First-principles data

According to PBEsol on HSE06 geometries, a Mg(i) center in silicon (Si) (charge +1, spin 1/2, about Td symmetry, nucleus: Si with 4 Si at 2.35 to 2.36 Å, 7.09 Å from the atom with the most spin, mean of 12 alike) (remark: probably depends on the cell's size; sensitive to the k-mesh; the isotropic part lacks core polarization) has an isotropic ²⁹Si hyperfine coupling a of -2.15 MHz and an axial ²⁹Si hyperfine coupling b (A∥ = a + 2b) of -0.24 MHz.
At the r2SCAN on HSE06 geometries level, a complex of a vanadium-on-Si substitution and a F-on-C substitution in 4H-silicon carbide (4H polytype, charge +1, spin 3/2, on the hexagonal site of C and the quasi-cubic site of Si, about C1 symmetry, nucleus: Si with 4 C at 1.87 to 1.89 Å, 5.31 Å from the atom with the most spin) (remark: this charge is never the stable one; a state with opposed spins is lower; the ground state is unsure; the isotropic part lacks core polarization) shows an isotropic ²⁹Si hyperfine coupling a of -15.3 MHz and an axial ²⁹Si hyperfine coupling b (A∥ = a + 2b) of -1.20 MHz.